Computed values

ordered Ge0.25Si0.75 (P2/m, No. 10); GLLB-SC; harmonic mean of the directional hole effective masses: 0.224 m₀
CsInI2 (P-3m1, No. 164); DFT-PBEsol; V/N: 48.0 Å³/atom
WMoS2Se2 (Pm); PBE+D3(BJ) (remark: without LO-TO splitting); maximum zone-center phonon frequency (no LO-TO splitting): 429 cm-1
BaRu2Sb2S (P4/mmm, No. 123); DFT-PBE (remark: doubtful: it includes the strain energy of another functional's geometry); E_form: -0.34 eV/atom